At the HLE17 level, an Al2B3As3Sb2(0 1 0) slab (space group Imm2) (5.6 Å thick film) (remark: doubtful: the cells may differ in a second way, such as a distortion that only some of them made, so their differences needn't come from the stated change) shows a DOS within ~0.2 eV of E_F of 0.340 states/eV per atom. At the TPSS level, a neutral Ru vacancy in Ru2IrSi3 (space group P4/mmm) (24-atom cell, from the pure elements) (remark: doubtful: it includes the strain energy of another functional's geometry) shows an energy of formation of 1.9 eV. At the r²SCAN level, Sr2SeBr2 (space group R-3m) (remark: doubtful: it includes the strain energy of another functional's geometry) shows an E_form of -2.5 eV atom⁻¹. According to r²SCAN+rVV10, the (110) surface of CaAuAgIn (space group F-43m) (4.9 Å film) (remark: doubtful: it includes the strain energy of another functional's geometry) has a surface energy γ of 0.8 J m⁻². At the HSE level, an YScAgCu(1 1 0) slab (space group P4mm) (9.5 Å thick film) shows a theoretical bandgap energy of 0.0 eV. At the TM level, Ba2Au4AgSi3 (space group P-4m2) shows a DOS within ~0.4 eV of E_F of 0.420 states/eV per atom. According to r²SCAN, GaAl3AsSb3 (space group P3m1) has a unit cell dimension a of 4.274 Å, a length of lattice vector c of 14.07 Å, a density of 4.408 g/cm³, an avg. NN distance r_NN of 2.592 Å and a shortest nearest-neighbor distance of 2.475 Å. At the HSEsol level, a HfZr4C4N(1 1 0) slab (space group I4/mmm) (7.0 Å thick film) (remark: doubtful) shows an electron work function of 3.5 eV. According to r²SCAN+D3(BJ), a Br-on-S substitution (Br_S) (site 6 of 7) in NbW3S7Se (space group P3m1) (1 of 21 replaced) has a DOS within ~0.4 eV of E_F of 0.286 states/eV per atom. At the BEEF-vdW level, a neutral missing Mo atom (V_Mo) in TiMo2TaS8 (space group P-6m2) (periodic cell with 36 atoms) shows a DOS within ~0.4 eV of E_F of 0.380 states/eV per atom. At the GGA-PBEsol level, a Li-on-Hf substitution (Li_Hf) in AlB2-type HfB2 (space group P6/mmm) (1 of 8 replaced) shows an energy of substitution of 3.5 eV. At the CHGNet 0.3.0 (machine-learned potential) level, a Ba2UCuO6(1 0 0) slab (space group I4/m) (8.5 Å thick film) shows a surface energy γ of 0.6 J m⁻². At the GGA-PBEsol level, a Nb-on-Si substitution (Nb_Si) in ThSi2-type YSi2 (space group I4_1/amd) (1 of 20 replaced) shows an energy of substitution of 0.9 eV. At the rVV10 level, SnGeSSe3 (space group P3m1) (remark: doubtful: it relaxed to a cell whose proportions differ from the given one's by over 8%) shows a Hill-averaged shear modulus G_H of 12.18 GPa, a Young's modulus (Voigt–Reuss–Hill average) of 32.87 GPa, a single-crystal elastic constant C11 of 87.75 GPa, a single-crystal elastic constant C12 of 32.03 GPa and a single-crystal elastic constant C13 of 29.65 GPa. According to r²SCAN, a Fe2PtPd(1 1 0) slab (space group P4/mmm) (7.6 Å thick film) (remark: doubtful: it includes the strain energy of another functional's geometry) has a surface energy γ of 2.1 J m⁻². At the HSEsol level, a TaNi6Cu5(0 0 1) slab (space group P2/m) (6.1 Å thick film) shows an electron work function of 4.7 eV. According to BLYP, LiCa2RuO6 (space group P2_1/c) has a DOS within ~0.4 eV of E_F of 0.445 states/eV per atom, a spin polarisation in the vicinity of the Fermi level of 41.51 % and a largest local magnetic moment (spin contribution) of 0.616 μB. At the r²SCAN level, InGaAl3Sb5 (space group R3m) shows a hole effective mass (harmonic mean over directions) of 0.153 mₑ. According to HSE, a vanadium-on-Ge substitution in Ti4Co7Ge6 (space group Im-3m) (1 of 12 replaced) (remark: doubtful: it includes the strain energy of another functional's geometry) has an energy of substitution of 0.7 eV. At the PET-OMat-S (machine-learned potential) level, La2CoSi2 (space group C2/m) shows an average volume per atom of 22 Å³/atom. According to HSE, the (010) surface of ScAlO3 (space group P21/m) (9.7 Å film) has an ionization energy of 6.4 eV. According to HSE12s, a neutral missing Y atom (V_Y) in YAu2Si2 (space group I4/mmm) (periodic cell with 25 atoms) has a DOS within ~0.4 eV of E_F of 0.240 states/eV per atom. According to GGA-PBEsol, a neutral missing O atom (V_O) (next to 5 Li and 1 Ta) in Li3TaO4 (space group C2/m) (48-atom supercell, referenced to the pure elements) (remark: doubtful) has an energy of formation of 5.7 eV. At the HSE03 level, an atomically thin sheet of ordered SnS1.5Te0.5 (space group C2/m) (1L nanosheet) shows an EA of 5.2 eV.